Co2Ge3O8 (C2/m), (100) surface, 14.3 Å film by r²SCAN+rVV10 -> EA 4.0 eV
TlHCl2 (P2_1/m), ultrathin sheet, N = 3 layers by HISS+SOC -> EA 3.5 eV
Ba2AuN (R-3m), (11-20) surface, 6.0 Å film by HSE06 hybrid DFT -> EA 2.2 eV
(100)-oriented Pb4SnSe2Te3 surface (I4mm), d_slab = 6.7 Å by r2SCAN meta-GGA -> EA 4.0 eV
(100)-oriented KNa2VO4 surface (I-42m), d_slab = 14.3 Å by HSE06 hybrid DFT -> EA 2.0 eV
(010)-oriented Rb2AuCuTe2 surface (C2/m), d_slab = 8.1 Å by DFT (PBEsol) -> EA 3.1 eV
(11-20)-oriented BaZnSn surface (P6_3/mmc), d_slab = 9.3 Å by HSE06 hybrid DFT (remark: doubtful: this k-mesh is coarse for a metal) -> EA 2.8 eV
AgBiF4 (I41md), (100) surface, 11.5 Å film by HSE06 hybrid DFT -> EA 3.1 eV
CaHgO2 (P63/mmc), (11-20) surface, 3.6 Å film by HISS -> EA 1.9 eV
ZrSe2I2, P substituting for Se (site 1 of 2) in a sheet, 1 in 12 by r2SCAN meta-GGA -> EA 5.1 eV
(010)-oriented CdHgZnSe3 surface (Cm), d_slab = 6.3 Å by SCAN+rVV10 -> EA 4.3 eV
Sb4Se3Te3, neutral Te vacancy (site 1 of 3) in a sheet, 20-atom cell by PBE0@PBE (remark: doubtful) -> EA 4.2 eV